First-principles data

BaAu$_3$Ge (100) surface (I4mm), slab thickness = 4.7 Å by GGA-PBEsol -> near-Fermi-level density of states (DOS, window half-width ≈ 0.2 eV) 0.609 states/eV per atom
RhNiCu$_4$ (P4/mmm) by GGA-PBEsol -> near-Fermi-level density of states (DOS, window half-width ≈ 0.4 eV) 0.923 states/eV per atom
InAlSe$_3$, two-dimensional crystal by HSE (remark: doubtful) -> ionization potential (IP) 6.8 eV
Rh$_2$Al$_2$Ge (P$\bar{3}$m1) by GGA-PBEsol -> near-Fermi-level density of states (DOS, window half-width ≈ 0.4 eV) 0.410 states/eV per atom
BaMg$_2$Sb$_2$ (C2/c), Mg$_{Sb}^{0}$, supercell size: 40 atoms by r²SCAN -> net spin magnetization integrated over the cell 1 Bohr magnetons, maximum local spin moment 0.117 Bohr magnetons
KNaAl$_2$Si$_2$ (P4mm), V$_{Al}^{0}$, supercell size: 48 atoms by mBEEF -> calculated E$_{LUMO}$ − E$_{HOMO}$ 0.000 eV
Ti$_3$MoAlCo (Amm2) by EAM (force field) -> K$_0$ 115 GPa
NbNi$_2$ (I4/mmm), V$_{Nb}^{0}$, 27-atom cell, Ni-rich growth conditions by LDA (remark: doubtful: it includes the strain energy of another functional's geometry) -> defect formation enthalpy ΔH$_f$ 3.3 eV
orthorhombic RuB$_2$, vanadium incorporated on the Ru sublattice, substituted fraction x = 1/8 by GGA-PBEsol -> substitutional energy -1.0 eV
BaMgZn$_2$Ga$_2$ (11$\bar{2}$0) surface (P$\bar{3}$m1), slab thickness = 8.8 Å by rev-vdW-DF2 -> work function φ 3.6 eV
CaAl2Te4 (I422), (100) surface, 16.0 Å film by LDA -> E$_{vac}$ − E$_{CBM}$ 4.2 eV
NbRuP (001) surface (Pnma), slab thickness = 14.3 Å by HSEsol -> work function φ 4.0 eV
TaFeRhZn (F-43m), (110) surface, 4.2 Å film by vdW-DF -> near-Fermi-level density of states (DOS, window half-width ≈ 0.2 eV) 0.873 states/eV per atom, DOS spin polarization near E$_F$ -49.96 %, maximum local spin moment 1.848 Bohr magnetons
Ba$_3$In$_2$Sn$_3$ (Cmcm) by r²SCAN -> cell parameter a 5.015 angstrom, unit-cell edge length b 13.22 angstrom, length of lattice vector c 16.92 angstrom
LiNbO3-type LiReO$_3$ (11$\bar{2}$0) surface, slab thickness = 7.6 Å by r²SCAN -> work function φ 4.5 eV
6R-TaSe$_2$ (R3m), Br$_{Se}$ (site 1 of 4), substituted fraction x = 1/16 by r²SCAN -> near-Fermi-level density of states (DOS, window half-width ≈ 0.4 eV) 0.573 states/eV per atom